Computed values

Compound, Symmetry, Case, Functional, Remark, ΔEf [eV]
trigonal BiSb5Te9, P3m1, "neutral antimony vacancy (V(Sb)) (site 3 of 5), 45-site supercell, all Δμ = 0 relative to the elemental phases", MACE-MPA-0+D3(BJ) (machine-learned potential), -, 1.14
triclinic Sc3Hf4Zr4, P-1, "neutral hafnium vacancy (V(Hf)) (next to 2 Hf, 5 Sc and 5 Zr), 44-site supercell, all Δμ = 0 relative to the elemental phases", PET-MAD-S 1.6 (machine-learned potential), -, 1.73
Ba3Ru4Ga4, I-42m, "neutral Ga interstitial, 33-atom cell, from the pure elements", PBEsol, doubtful, 1.11
tetragonal Ba2AgZn3Sn4, P-4m2, "neutral interstitial tin (Sn(i)), 30-site supercell, all Δμ = 0 relative to the elemental phases", SevenNet-0 (machine-learned potential), -, 1.12
Ba2OsInO6, Fm-3m, "neutral Ba-on-In antisite, 40-atom cell, from the pure elements", r2SCAN, not the ground state, 1.25
hexagonal In3AlO6, P-6m2, "neutral oxygen vacancy (V(O)) (next to 3 Al), 30-site supercell, all Δμ = 0 relative to the elemental phases", BEEF-vdW, doubtful: it includes the strain energy of another functional's geometry, 5.68
tetragonal LiCuAl2Se4, I-42m, "neutral copper vacancy (V(Cu)), 32-site supercell, all Δμ = 0 relative to the elemental phases", r2SCAN, -, 0.83
Sn3Ge3Si8, P1, "neutral Ge-on-Si antisite (site 2 of 8), 42-atom cell, from the pure elements", SG4, doubtful: it includes the strain energy of another functional's geometry, -0.07
tetragonal Ca2ScRh7P3, I-4m2, "neutral phosphorus vacancy (V(P)) (4-fold site), 26-site supercell, all Δμ = 0 relative to the elemental phases", r2SCAN, -, 3.24
monoclinic Pd2As, Cc, "neutral palladium-on-arsenic antisite (Pd(As)) (8-fold site), supercell of 36 atoms, under arsenic-rich conditions", PET-OMAD-S (machine-learned potential), -, 1.95
monoclinic Ti10ZnSb5, C2, "neutral titanium vacancy (V(Ti)) (15-fold site), 32-site supercell, all Δμ = 0 relative to the elemental phases", PET-MAD-S 1.6 (machine-learned potential), -, 1.68
monoclinic NaSr2LaS4, P2/m, "neutral strontium vacancy (V(Sr)) (site 2 of 2), 32-site supercell, all Δμ = 0 relative to the elemental phases", PBEsol, -, 7.37
tetragonal Mg2IrSi2, P4/mbm, "neutral interstitial iridium (Ir(i)), 40-site supercell, all Δμ = 0 relative to the elemental phases", HSE06, doubtful: it includes the strain energy of another functional's geometry, -0.41
rhombohedral Sc3Al3WO12, R3, "neutral interstitial oxygen (O(i)), 38-site supercell, all Δμ = 0 relative to the elemental phases", GAM, doubtful: it includes the strain energy of another functional's geometry, 2.99
Sc3Pd2NiSn3, P-62m, "neutral Sn-on-Pd antisite, 27-atom cell, from the pure elements", HSE06, doubtful: it includes the strain energy of another functional's geometry, 2.65
triclinic HfZrTiPd4As4, P1, "neutral arsenic vacancy (V(As)) (next to 4 Pd, 2 Ti and 2 Zr), 33-site supercell, all Δμ = 0 relative to the elemental phases", PBEsol, -, 3.12
trigonal InGa3Se2S2, P-3m1, "neutral gallium vacancy (V(Ga)) (next to 1 In and 3 S), 48-site supercell, all Δμ = 0 relative to the elemental phases", r²SCAN+D3(BJ), -, 2.71
Zr3S2Se4, -, "neutral zirconium vacancy (V(Zr)) (next to 4 S and 2 Se) in a sheet, 27-site supercell, all Δμ = 0 relative to the elemental phases", HSE06, doubtful: it includes the strain energy of another functional's geometry, 7.14
monoclinic La2Ni3Ga2, P21/m, "neutral nickel vacancy (V(Ni)) (6-fold site), 28-site supercell, all Δμ = 0 relative to the elemental phases", r²SCAN+rVV10, -, 1.03
tetragonal TaNb7, I4/mmm, "neutral tantalum vacancy (V(Ta)), supercell of 32 atoms, under tantalum-rich conditions", r2SCAN, -, 2.94
MgLa2Ni3Sb4, P-4m2, "neutral Ni vacancy (5-fold site), 30-atom cell, from the pure elements", r2SCAN, -, 0.35
monoclinic SrMg3SnN4, Cm, "neutral nitrogen vacancy (V(N)) (site 4 of 4), 27-site supercell, all Δμ = 0 relative to the elemental phases", PBEsol+D3(BJ), doubtful: it includes the strain energy of another functional's geometry, 3.04
Li2CuRhO4, P2/m, "neutral Li vacancy (6-fold site), 32-atom cell, from the pure elements", SevenNet-0 (machine-learned potential), -, 3.17
rhombohedral Hf2CN, R3m, "neutral hafnium vacancy (V(Hf)) (next to 3 C and 1 N), 28-site supercell, all Δμ = 0 relative to the elemental phases", r²SCAN+D3(BJ)-ATM, -, 5.68